1. Mg3ZnO4 [No. 44], at 8 GPa: DSH computed smallest direct gap 6.483 eV